First-principles data

When C6H8N3O9PPb (space group P-1) is calculated with r2SCAN+rVV10, the nearest neighbours (Pb–O) is 2.28 Å.
When GdCuAl3 (space group I4mm) is calculated with r2SCAN, the nearest neighbours (Cu–Al) is 2.34 Å and the nearest neighbours (Gd–Al) is 3.09 Å.
We ran r2SCAN on Ba(IO3)2·H2O (space group C2/c) and found that its nearest neighbours (H–O) is 0.97 Å, its nearest neighbours (I–O) is 1.80 Å and its nearest neighbours (Ba–O) is 2.69 Å.
We ran r2SCAN on Zr4AuC2As (space group P-6m2) and found that its nearest neighbours (Zr–C) is 2.35 Å, its nearest neighbours (Zr–As) is 2.74 Å and its nearest neighbours (Zr–Au) is 2.92 Å.
We ran r2SCAN+rVV10 on Cs2Hg2PtBr8 (space group C2/m) and found that its nearest neighbours (Pt–Br) is 2.45 Å, its nearest neighbours (Hg–Br) is 2.48 Å and its nearest neighbours (Cs–Br) is 3.58 Å.
We ran r2SCAN+rVV10 on Na2SnHBr5 (space group Cmc21) and found that its nearest neighbours (H–Br) is 1.45 Å, its nearest neighbours (Sn–Br) is 2.75 Å and its nearest neighbours (Na–Br) is 2.93 Å.
When GdCo2B2C (space group I4/mmm) is calculated with r2SCAN, the nearest neighbours (B–C) is 1.50 Å, the nearest neighbours (Co–B) is 2.09 Å and the nearest neighbours (Gd–C) is 2.50 Å.
When La6As3TeSe2 (space group C2/m) is calculated with r2SCAN+rVV10, the nearest neighbours (La–As) is 2.99 Å, the nearest neighbours (La–Se) is 3.11 Å and the nearest neighbours (La–Te) is 3.21 Å.
When Pr2TmCuS5 (space group Cmc21) is calculated with r2SCAN, the nearest neighbours (Cu–S) is 2.26 Å, the nearest neighbours (Tm–S) is 2.59 Å and the nearest neighbours (Pr–S) is 2.87 Å.
When NiRu3P8 (space group P2/m) is calculated with r2SCAN, the nearest neighbours (P–P) is 2.22 Å, the nearest neighbours (Ni–P) is 2.29 Å and the nearest neighbours (Ru–P) is 2.34 Å.
When Ho2CrS4 (space group Pca21) is calculated with r2SCAN, the nearest neighbours (Cr–S) is 2.43 Å and the nearest neighbours (Ho–S) is 2.65 Å.
When Ni6GaGe (space group P4/mmm) is calculated with r2SCAN, the nearest neighbours (Ni–Ni) is 2.49 Å, the nearest neighbours (Ni–Ga) is 2.50 Å and the nearest neighbours (Ni–Ge) is 2.50 Å.